We ran DFT-HSE06 on one N atom replacing one O atom in amorphous In-Ga-Zn oxide (In:Ga:Zn atomic ratio 1:2:1) (at an O site with original Ga–O bond lengths of 1.88, 1.93 and 1.98 Å) (remark: a learned potential made the glass; not checked against measurements, and a related check on crystals missed; one site in one model; includes a lasting rearrangement of the glass) and found that its transition level (+1/-1) above E_v is 1.74 eV.

We ran r2SCAN+rVV10//rev-vdW-DF2 on the reaction EtCpH* → (EtCp)* + H* on Si-terminated CoSi2(111) (EtCpH: 1-ethylcyclopentadiene) (remark: not checked against measurements) and found that its energy change of the surface reaction, each species adsorbed on its own is -0.10 eV.